Within optB88-vdW, CoIn₄NiY₂ in Amm2 (remark: doubtful: it includes the strain energy of another functional's geometry) is found to have an E_form of -0.39 eV per atom.